Calculated properties

## rhombohedral In2SeS in #160, 2D sheet, 2-layer stack
PBE+D3(BJ) results
effective mass of electrons: 0.19 mₑ

## K2AlBZrO6 in R3m
DFT-PBEsol results
effective mass of electrons: 0.51 mₑ